Simulation summary

NbSi$_2$–InP(110) interface; r2SCAN with HSE06 band edges (remark: this method failed a lab check: a barrier's change between two contacts on one III–V crystal; this method failed a lab check: a barrier's change between two nitrides or other such compounds on Si or Ge); electron barrier: 0.412 eV; hole barrier: 0.924 eV
Al(111) contact to CaZnF$_4$(112); r2SCAN+rVV10 with HSE06 band edges (remark: this method failed a lab check: a barrier's change between two metals on one substrate); electron barrier: 1.41 eV; hole barrier: 6.41 eV
TiSi$_2$(111) (Fddd) contact to Na$_2$Te(111); r2SCAN+rVV10 with HSE06 band edges (remark: this method failed a lab check: a barrier's change between two metals on one substrate); electron barrier: 1.41 eV; hole barrier: 1.31 eV
P-62m Pd2Ge(10-11) on Fm-3m Na2S(110); r2SCAN+rVV10 with HSE06 band edges (remark: this method failed a lab check: a barrier's change between two metals on one substrate); electron barrier: 1.20 eV; hole barrier: 2.39 eV
V(100) contact to ZnTe(100), coincidence cell 2; r2SCAN+rVV10 with HSE06 band edges (remark: this method failed a lab check: a barrier's change between two metals on one substrate); electron barrier: 0.459 eV; hole barrier: 1.57 eV
Fe(110) contact to CuInTe$_2$(110); r2SCAN+rVV10 with HSE06 band edges (remark: this method failed a lab check: a barrier's change between two metals on one substrate); electron barrier: 0.179 eV; hole barrier: 0.652 eV
Pt(100) contact to AgInS$_2$(110); r2SCAN+rVV10 with HSE06 band edges (remark: this method failed a lab check: a barrier's change between two metals on one substrate); electron barrier: 0.229 eV; hole barrier: 1.22 eV
Al(111) contact to MgSiAs$_2$(100), coincidence cell 4; r2SCAN+rVV10 with HSE06 band edges (remark: this method failed a lab check: a barrier's change between two metals on one substrate); electron barrier: 0.762 eV; hole barrier: 0.995 eV
Ni(111) contact to AlPO$_4$(0001); r2SCAN+rVV10 with HSE06 band edges (remark: this method failed a lab check: a barrier's change between two metals on one substrate); electron barrier: 3.02 eV; hole barrier: 4.82 eV
a-Zr$_{0.6}$Si$_{0.4}$O$_{1.71}$N$_{0.19}$/GaN interface; r2SCAN with hybrid band edges (remark: a learned potential made the glass; this method failed a lab check: barrier for electrons); electron barrier: 1.89 eV
HfB$_2$(11$\bar{2}$0) contact to KZnF$_3$(100), coincidence cell 2; r2SCAN+rVV10 with HSE06 band edges (remark: this method failed a lab check: a barrier's change between two metals on one substrate); electron barrier: 2.99 eV; hole barrier: 3.38 eV
CoSi$_2$(111) contact to Bi$_2$O$_2$Se(101); r2SCAN+rVV10 with HSE06 band edges (remark: this method failed a lab check: a barrier's change between two metals on one substrate); electron barrier: -0.292 eV; hole barrier: 1.24 eV
PtAl(110) contact to InAs(110); r2SCAN+rVV10 with HSE06 band edges (remark: this method failed a lab check: a barrier's change between two metals on one substrate); electron barrier: -0.336 eV; hole barrier: 0.627 eV
Cu(111)–Ta$_2$O$_5$(100) interface; r2SCAN+rVV10 with HSE06 band edges; electron barrier: 0.592 eV
RuAl(100) contact to Cu$_2$CdGeSe$_4$(001); r2SCAN+rVV10 with HSE06 band edges (remark: this method failed a lab check: a barrier's change between two metals on one substrate); electron barrier: 0.123 eV; hole barrier: 0.705 eV
Imm2 Cu2GeTe3(121) on Cmc21 Al4CO4(010); r2SCAN+rVV10 with HSE06 band edges (remark: this method failed a lab check: a barrier's change between two metals on one substrate); electron barrier: 2.76 eV; hole barrier: 2.45 eV